PBEsol at r2SCAN's lattice run on monoclinic InGaZnO₄ (indium gallium zinc oxide) in P2/m, #10, aluminum replacing gallium next to interstitial oxygen (Al(Ga)–Oᵢ), Ga and Zn ordered in rows, charge -2, C1 symmetry, local vibrational mode: the highest of 3 found about its light atoms (remark: its lab check passed, but had no case like this; the structure may be metastable in r2SCAN) finished: harmonic vibrational wavenumber = 795 1/cm